DFT results

Compound & Symmetry & Method & States at the Fermi level [per eV per atom] \\
\hline
Ni12 Pt3 Zn1 & #123 & r²SCAN & 1.02 \\
Y2IrGe2 & P4/mbm & r²SCAN & 0.46 \\
Li3PmBi2 & P-3m1 & r²SCAN & 0.027 \\
La8GeSb5 & I-4 & r2SCAN+rVV10 & 1.09 \\
Al9 Pd3 Sr2 & #15 & r²SCAN & 0.18 \\
C1 Pd1 Ti3 & #63 & r²SCAN & 0.58 \\
Al1 Ca4 In2 & #166 & r²SCAN & 0.35 \\
B2 Ce1 Ru3 & #191 & r²SCAN & 0.65 \\
LaPtCuGa5 & Imm2 & r²SCAN & 0.36 \\
TaVW3 & Cmcm & r²SCAN & 0.51 \\
Eu2 Na1 Se3 & #71 & r2SCAN+rVV10 & 1.16 \\
Ga4 Ir2 Mg1 Ru1 & #166 & r²SCAN & 0.26 \\
Au6 Pd5 Sn1 & #71 & r²SCAN & 0.36 \\
AgIn5 & Cmmm & r²SCAN & 0.41 \\
As4 La2 Ni1 Pd3 & #115 & r²SCAN & 0.33 \\
Ce2 K3 Pa1 Te6 & #12 & r2SCAN+rVV10 & 0.64 \\
Au3 Ga4 La2 Pd1 & #115 & r²SCAN & 0.49 \\
B1 Mo1 V1 & #62 & r²SCAN & 0.33 \\
Y4Ni3Au & Pmm2 & r²SCAN & 0.68 \\
Sr2RhAu & Amm2 & r²SCAN & 0.26 \\
Au2 Ga1 Sb1 & #160 & r²SCAN & 0.34 \\
Al2 Pd4 Y3 & #12 & r²SCAN & 0.54 \\
Ag1 Au1 S2 Te2 & #13 & r2SCAN+rVV10 & 0.038 \\
C4 Ta3 Zr1 & #221 & r²SCAN & 0.28 \\
K3NaMn2Cl9 & P-3m1 & r2SCAN+U+rVV10 & 0.14 \\
Ga1 O1 Ti3 & #63 & r²SCAN & 0.65 \\
Ru1 V3 W2 & #123 & r²SCAN & 0.53 \\
V6AuSb & Pm-3 & r²SCAN & 0.43 \\
Rh1 S4 Sn1 Zn1 & #74 & r²SCAN & 0.28 \\
C3 Sc3 V1 & #63 & r²SCAN & 0.093 \\
B2 Ge1 Nb1 Ta4 & #140 & r²SCAN & 0.29 \\
Ca2 La2 Pd3 & #166 & r²SCAN & 0.71 \\